{"compound": "Al adlayer on the W(110) surface", "system": "1.14 nm² cell", "method": "r2SCAN+rVV10//rev-vdW-DF2", "remark": "not checked against measurements", "E_f per adsorbate at 0.9 nm⁻² (average, referenced to bulk Al) [eV]": -0.64, "E_f per adsorbate at 8.8 nm⁻² (average, referenced to bulk Al) [eV]": -1.04, "E_f per adsorbate at 10.5 nm⁻² (average, referenced to bulk Al) [eV]": -1.06, "E_f per adsorbate at 12.3 nm⁻² (average, referenced to bulk Al) [eV]": -1.00, "E_f per adsorbate at 14.1 nm⁻² (average, referenced to bulk Al) [eV]": -0.95}
{"compound": "an adlayer of CHC on Al/Sc-terminated Al3Sc(111)", "system": "1.16 nm² cell", "method": "rev-vdW-DF2", "remark": "not checked against measurements; lies above a mixture of thinner and denser layers in rev-vdW-DF2", "average formation energy per adsorbate at a coverage of 3.4 nm⁻², relative to gas-phase CH₄ and H₂ [eV]": 3.15}
{"compound": "Cp overlayer on the mixed Al/Ni-terminated (110) face of NiAl", "system": "0.94 nm² cell", "method": "RPBE//rev-vdW-DF2", "remark": "not checked against measurements; a forced packing, past saturation", "average formation energy per adsorbate at a coverage of 6.4 nm⁻², relative to gas-phase CH₄ and H₂ [eV]": 8.88}
{"compound": "an adlayer of CH3O on N-terminated ε-TaN(10-11)", "system": "1.12 nm² cell", "method": "optB88-vdW//rev-vdW-DF2", "remark": "not checked against measurements", "E_f/adsorbate (mean) at 8.9 per nm², gas references CH₄, H₂O and H₂ [eV]": -0.64, "E_f/adsorbate (mean) at 10.7 per nm², gas references CH₄, H₂O and H₂ [eV]": -0.33}
{"compound": "adlayer of NH on the Al-terminated (110) surface of Al₃Ti", "system": "1.4 nm² cell", "method": "rev-vdW-DF2", "remark": "not checked against measurements", "average formation energy per adsorbate at a coverage of 0.7 nm⁻², relative to gas-phase NH₃ and H₂ [eV]": -1.08, "average formation energy per adsorbate at a coverage of 2.1 nm⁻², relative to gas-phase NH₃ and H₂ [eV]": -1.11, "average formation energy per adsorbate at a coverage of 4.3 nm⁻², relative to gas-phase NH₃ and H₂ [eV]": -1.00, "average formation energy per adsorbate at a coverage of 12.9 nm⁻², relative to gas-phase NH₃ and H₂ [eV]": -0.83}
{"compound": "an adlayer of EtCp on Si-terminated CoSi2(111)", "system": "1.12 nm² cell", "method": "rev-vdW-DF2", "remark": "not checked against measurements; a forced packing, past saturation", "average formation energy per adsorbate at a coverage of 5.4 nm⁻², relative to gas-phase CH₄ and H₂ [eV]": 7.42}
{"compound": "adlayer of NH₂ on the Si-terminated (101̄2) surface of TaSi₂", "system": "1.53 nm² cell", "method": "optB88-vdW//rev-vdW-DF2", "remark": "not checked against measurements; the surface itself rearranges; lies above a mixture of thinner and denser layers in rev-vdW-DF2", "average formation energy per adsorbate at a coverage of 13.8 nm⁻², relative to gas-phase NH₃ and H₂ [eV]": -0.44}
{"compound": "an adlayer of atomic Al on Ru(10-15)", "system": "1.35 nm² cell", "method": "optB88-vdW//rev-vdW-DF2", "remark": "not checked against measurements", "E_f per adsorbate at 0.7 nm⁻² (average, referenced to bulk Al) [eV]": -1.89, "E_f per adsorbate at 3.0 nm⁻² (average, referenced to bulk Al) [eV]": -1.84, "E_f per adsorbate at 5.9 nm⁻² (average, referenced to bulk Al) [eV]": -1.83, "E_f per adsorbate at 11.8 nm⁻² (average, referenced to bulk Al) [eV]": -1.55, "E_f per adsorbate at 14.8 nm⁻² (average, referenced to bulk Al) [eV]": -1.27, "E_f per adsorbate at 17.7 nm⁻² (average, referenced to bulk Al) [eV]": -1.05}
{"compound": "an adlayer of CHC on Si-terminated MnP-type RhSi(011) (axes b < a < c)", "system": "1.58 nm² cell", "method": "optB88-vdW//rev-vdW-DF2", "remark": "not checked against measurements; the surface itself rearranges; at best metastable in rev-vdW-DF2", "average formation energy per adsorbate at a coverage of 12.6 nm⁻², relative to gas-phase CH₄ and H₂ [eV]": 4.25}
{"compound": "SiCl* on Si-terminated tetragonal MoSi₂(112)", "system": "1.24 nm² cell", "method": "r2SCAN+rVV10//rev-vdW-DF2", "remark": "not checked against measurements", "E_f/adsorbate (mean) at 0.8 per nm², gas references SiH₄, HCl and H₂ [eV]": -1.13, "E_f/adsorbate (mean) at 9.7 per nm², gas references SiH₄, HCl and H₂ [eV]": -1.05}
{"compound": "an adlayer of Cp on Ni/Si-terminated NiSi(111)", "system": "1.16 nm² cell", "method": "r2SCAN+rVV10//rev-vdW-DF2", "remark": "not checked against measurements; the surface itself rearranges", "average formation energy per adsorbate at a coverage of 3.5 nm⁻², relative to gas-phase CH₄ and H₂ [eV]": 5.44, "average formation energy per adsorbate at a coverage of 4.3 nm⁻², relative to gas-phase CH₄ and H₂ [eV]": 5.87}
{"compound": "an adlayer of atomic Cl on Al/Co-terminated CoAl(110)", "system": "0.91 nm² cell", "method": "optB88-vdW//rev-vdW-DF2", "remark": "not checked against measurements; the surface itself rearranges", "ΔEf per adsorbate at 11.0 nm^-2 vs. Cl₂(g), mean [eV]": -1.77}